Computed values

compound & space group & case & theory & result \\
\hline
PdK2C2 & P-3m1 & - & DFT (r2SCAN) & lattice thermal conductivity along a at 300 K by the Boltzmann equation in r2SCAN 2.09 W/(m K); lattice thermal conductivity along b at 300 K by the Boltzmann equation in r2SCAN 2.09 W/(m K); lattice thermal conductivity along c at 300 K by the Boltzmann equation in r2SCAN 15.30 W/(m K); free path beyond which half of the heat is carried at 300 K by the Boltzmann equation in r2SCAN 23.5 nm; mean lattice thermal conductivity with one isotope of each element at 300 K by the Boltzmann equation in r2SCAN 6.61 W/(m K); share of the heat-carrying phonons' scattering that is by four-phonon collisions at 300 K by the Boltzmann equation in r2SCAN 21.1 % \\
MgGa2SnN4 & I-42m & - & hybrid DFT (HSE06) & calculated least direct gap 2.44 eV; density 5.61 g/cm³; energy above competing phases 46 meV/atom \\
Pt3S2 & P1 & no spin & DFT (r2SCAN) & density 12.63 g/cm³; cohesive energy 4.75 eV/atom; states at Fermi level 0.235 per eV per atom \\
titanite-type AlCaSiO4F & - & - & DFT (r2SCAN) & shear modulus 83 GPa; Young's modulus 207 GPa \\
BiIn4Se3 & I4/mmm & - & Eliashberg theory (on r2SCAN's linear response, with PBEsol's spin-orbit correction) & Sommerfeld coefficient γ in r2SCAN, with any correction for spin-orbit coupling 13.45 mJ/(mol K²); superconducting temperature by anisotropic Eliashberg theory in r2SCAN, with any correction for spin-orbit coupling 5.5 K; electron-phonon coupling λ 0.97; superconducting temperature by isotropic Eliashberg theory 5.4 K; spread of the superconducting gap over the Fermi surface in r2SCAN, with any correction for spin-orbit coupling 24 %; London penetration depth without defects in r2SCAN, with any correction for spin-orbit coupling 55 nm \\
Ag2SiO3 & P212121 & - & DFT (r2SCAN) & shear modulus 19 GPa; Young's modulus 55 GPa \\
LaRu2Si2 & I4/mmm & - & DFT (PBEsol) & density 7.60 g/cm³; energy above competing phases -102 meV/atom; states at Fermi level 0.40 per eV per atom \\
Hf2Ta2C3 & R-3m & - & DFT-LDA & net magnetic moment 0.00 μB/atom \\
Ru3GdB2 & P6/mmm & - & r2SCAN, with independent particles & film's extinction coefficient k at 248 nm 2.18; film's refractive index n at 248 nm 1.91 \\
Ba3SrO4 & Pm-3m & (310) surface & DFT (r2SCAN) & surface energy 0.56 J/m2 \\
UCoNi & Imma & no spin & DFT (r2SCAN) & volume 13.7 Å³/atom \\
ZnCaSi2O6 clinopyroxene & - & - & DFT (r2SCAN) & formation energy -2.87 eV/atom \\